At the LDA level, Ga₄PBi₃ (P-43m) shows a density of states within about 0.2 eV of the Fermi level of 0.069 states/eV per atom.
According to r²SCAN, In₆PSb₅ (Pmmm) (remark: doubtful: it includes the strain energy of another functional's geometry) has a formation energy of 0.17 eV/atom.
According to LDA, AgAl₃ (P6₃/mmc) has a density of states within about 0.2 eV of the Fermi level of 0.426 states/eV per atom.
At the r²SCAN+rVV10 level, Cr₄BC (P4/mbm) shows a density of states within about 0.4 eV of the Fermi level of 0.770 states/eV per atom.